DFT results

With DFT-r2SCAN, we obtain for the Mössbauer hyperfine parameters of 193Ir in CoSc2IrO8 (#65) an isomeric shift of iridium referred to Ir metal of 1.35 mm/s.

Calculations on the 193Ir Mössbauer spectrum of ScNiIrGa (I-4m2) with DFT-r2SCAN yield an isomeric shift of iridium referred to Ir metal of 0.49 mm/s.

Calculations on the 193Ir Mössbauer spectrum of VIrGe (P-6m2) with DFT-r2SCAN yield an isomeric shift of iridium referred to Ir metal of 0.16 mm/s.

With DFT-r2SCAN, we obtain for the 193Ir Mössbauer spectrum of HfRhIrCu (Pmmm) an isomeric shift of iridium referred to Ir metal of 0.61 mm/s.